Formula; System; Method; Remark; Result
gas-phase reaction Mg(NMe2)2 + H2O → Mg(NMe2)(OH) + HNMe2; -; PBE0-D3(BJ); not checked against measurements; "reaction enthalpy at 298 K -65.2 kJ/mol; reaction entropy at 298 K and 1 bar 39 J/(mol K)"
the gas-phase ligand exchange Zn(CH3)2 + SiH2Cl2 → Zn(CH3)Cl + SiH2ClCH3; -; r2SCAN-D4//ωB97X-D3(BJ); not checked against measurements; reaction enthalpy at 298 K -70.1 kJ/mol
gas-phase reaction Ga(iPr-amd)3 + H2O → Ga(OH)(iPr-amd)2 + HiPr-amd; iPr-amd: N,N'-diisopropylacetamidinato; ωB97M-V//PBE0-D3(BJ); not checked against measurements; "reaction enthalpy at 298 K 7.1 kJ/mol; Gibbs energy of reaction at 298 K and 1 bar -19 kJ/mol; Gibbs energy of reaction at 500 K and 1 bar -36 kJ/mol; Gibbs energy of reaction at 700 K and 1 bar -53 kJ/mol"
vapor-phase conversion of WCl₅ and Zn(C₂H₅)₂ into W(C₂H₅)Cl₄ and Zn(C₂H₅)Cl by exchange of ligands; -; ωB97M-V//ωB97X-D3(BJ); "not checked against measurements; strong spin-orbit coupling is left out"; "reaction enthalpy at 298 K -89.1 kJ/mol; Gibbs energy of reaction at 100 °C and 1 bar -89.7 kJ/mol; Gibbs energy of reaction at 200 °C and 1 bar -90.3 kJ/mol; Gibbs energy of reaction at 300 °C and 1 bar -91.0 kJ/mol; Gibbs energy of reaction at 400 °C and 1 bar -91.8 kJ/mol"
gas-phase reaction HfCl4 + H2S → HfCl3(SH) + HCl; -; CCSD(T)//PBE0-D3(BJ); not checked against measurements; reaction enthalpy at 298 K 66.1 kJ/mol
SiH₂I₂ + SiH₂ → SiH₂ISiH₂I (insertion, gas phase); -; CCSD(T)//ωB97X-D3(BJ); -; reaction enthalpy at 298 K -232.3 kJ/mol
gas-phase reaction cyclo[C(CHCH3)CHCHCHCH] → cyclo[C(CCH2)CHCHCHCH] + H2; -; optB88-vdW//PBE0-D3(BJ); not checked against measurements; reaction enthalpy at 298 K 151.4 kJ/mol
gas-phase reaction HCl + Si(NH2)4 → NH3 + SiCl(NH2)3; "second reactant: a molecular model of an amino group; surface modeled: silicon nitride"; PBE0-D3(BJ)//ωB97X-D3(BJ); not checked against measurements; reaction enthalpy at 298 K -44.3 kJ/mol
gas-phase abstraction CuCl + H → Cu + HCl; -; PW6B95-D3(BJ)//ωB97X-D3(BJ); the same calculation in ωB97M-V missed its lab check on transition metals' reaction enthalpies; reaction enthalpy at 298 K -73.2 kJ/mol
gas-phase reaction SbH2Br → SbH + HBr; -; ωB97M(2)//PBE0-D3(BJ); not checked against measurements; reaction enthalpy at 298 K 164.6 kJ/mol
gas-phase reaction HfI4 + Si(CH3)(OSiH3)3 → Hf(CH3)I3 + SiI(OSiH3)3; "second reactant: a molecular model of a methyl; surface modeled: a low-k organosilicate"; CCSD(T)//ωB97X-D3(BJ); not checked against measurements; reaction enthalpy at 298 K 105.5 kJ/mol
the gas-phase abstraction NiCl2 + H → NiCl + HCl; -; ωB97M-V//ωB97X-D3(BJ); this method missed its lab check on transition metals' reaction enthalpies; "reaction enthalpy at 298 K -84.3 kJ/mol; Gibbs energy of reaction at 100 °C and 1 bar -96.0 kJ/mol; Gibbs energy of reaction at 200 °C and 1 bar -99.4 kJ/mol; Gibbs energy of reaction at 300 °C and 1 bar -102.5 kJ/mol; Gibbs energy of reaction at 400 °C and 1 bar -105.5 kJ/mol"